First-principles data

According to HSE06, Zn on Si's site next to interstitial Ni in diamond cubic Si in Fd-3m (charge 0, spin 1, about C3v symmetry, nucleus: Zn with 4 Si at 2.26 to 2.52 Å and 1 Ni at 2.30 Å, part of the defect, 2.3 Å from the atom with the most spin) (remark: the ground state is unsure; the isotropic part lacks core polarization) has a smallest-magnitude principal value of the ⁶⁷Zn hyperfine tensor of -0.98 MHz, a zinc-67 hyperfine interaction along the principal axis of intermediate coupling strength of -0.98 MHz and a ⁶⁷Zn principal hyperfine coupling constant (largest in magnitude) of -11.3 MHz. According to HSE06, Tc on Zn's site in wurtzite ZnO in P63mc (charge +3, spin 1, about C3v symmetry, nucleus: Zn with 4 O at 1.90 to 2.24 Å, 3.11 Å from the atom with the most spin, mean of 3 alike) (remark: the isotropic part lacks core polarization) has a smallest-magnitude principal value of the ⁶⁷Zn hyperfine tensor of 6.35 MHz, a zinc-67 hyperfine interaction along the principal axis of intermediate coupling strength of 6.49 MHz and a ⁶⁷Zn principal hyperfine coupling constant (largest in magnitude) of 7.53 MHz.